r²SCAN run on BeB6C (space group C2/m, No. 12) finished: volume = 7.0 Å³ per atom